Calculated properties

PBEsol gives N$_{5}$Nb$_{2}$Ta$_{2}$V (P$\bar{6}$m2, hexagonal) (biaxially strained by -3% in the (0001) plane) an electronic DOS in a window of about ±0.2 eV centered on the Fermi energy of 0.077 states/eV per atom, an energy difference ΔE with respect to the unstrained lattice of 48.67 meV per atom and a mean in-plane stress (negative in compression) of -26.46 GPa.

OFR2 predicts that CrHfN$_{2}$W$_{2}$ (P4mm, tetragonal) has a formation energy from the elements of -0.74 eV/atom.

r2SCAN gives Ba$_{2}$OsP$_{2}$ (I4/mmm, tetragonal) (remark: doubtful: it includes the strain energy of another functional's geometry) a formation energy from the elements of -0.47 eV/atom.

WC predicts that AsInSeZn (R3m, rhombohedral) (remark: without LO-TO splitting) has a highest phonon wavenumber at q = 0 (without LO–TO splitting) of 232 cm^-1.

r2SCAN gives GaGd$_{4}$Hg$_{2}$Pt (Pmmm, orthorhombic) (under uniaxial strain of -0.75% in the [010] direction) a calculated band gap E$_{g}$ of 0.00 eV.

HSE12s gives AgAl$_{4}$CuNiPt (Pmmm, orthorhombic) a mean atomic volume of 13.7 Å3/atom.

Stillinger-Weber (force field) gives Cd$_{4}$SSe$_{3}$TeZn (C2, monoclinic) (ordered C2 structure with 50% unlike-atom pairs) a modulus of rigidity (Hill average) of 28.35 GPa, an isotropic Young's modulus in the Voigt–Reuss–Hill (VRH) scheme of 72.60 GPa, a highest zone-center phonon frequency of the computed cell of 396.6 cm^-1, a configurational energy relative to the ordered Imm2 structure containing 40% unlike pairs of 1.119 meV per atom, an isotropic Poisson ratio (VRH) of 0.281 and an isotropic aggregate V$_{P}$ of 4.081 km s⁻¹.

HSE06 predicts that Ca$_{2}$CoPt$_{3}$ (R$\bar{3}$m, rhombohedral) (remark: not the ground state) has a lowest ω$_{opt}$(Γ) (< 0 if imaginary) of 65.07 cm^-1.

r2SCAN+D3(BJ) gives GaInO$_{3}$ (Cmc2$_{1}$, orthorhombic) a hole conductivity effective mass (directional harmonic mean) of 1.460 m₀.

r2SCAN gives In$_{3}$Sc$_{5}$ (Cmmm, orthorhombic) an electronic DOS in a window of about ±0.2 eV centered on the Fermi energy of 1.145 states/eV per atom.

HSE06 gives PuRh$_{2}$Si$_{2}$ (I4/mmm, tetragonal) (+3% biaxial (100) strain at constant perpendicular cell length) (remark: not the ground state) a magnetization M of 1.08 μ_B/atom.

PET-OMat-S (machine-learned potential) predicts that MgCdHg4S6 (Cm) has a mean atomic volume of 26.2 Å3/atom.